HSE06 gives PbGeBr<sub>4</sub> [C2, #5] (remark: doubtful: it includes the strain energy of another functional's geometry) a heat of formation of -0.82 eV atom⁻¹.